First-principles data

formula, symmetry, case, theory, remark, result
(001) MgRh4Ge6 surface, I-42m, 9.0-Å-thick slab, r²SCAN, -, work function 5.02 eV
Ti2PtS4Se2, Cm, -, MS-PBEl, doubtful, direction-averaged hole mass m_h (harmonic mean) 0.468 m0